DFT results

Task: estimate the r²SCAN result for rhombohedral Rh15Ir(BO3)16 (R-3, No. 148).
Answer: minimum splitting between the top two valence bands near the VBM 0.19 eV and absolute VBM offset between spin channels 0.00 eV

Q: What does r2SCAN+U give for Mg35Mn4GeO40 (Cm)?
A: The minimum splitting between the top two valence bands near the VBM is 0.41 eV and the absolute VBM offset between spin channels is 0.00 eV.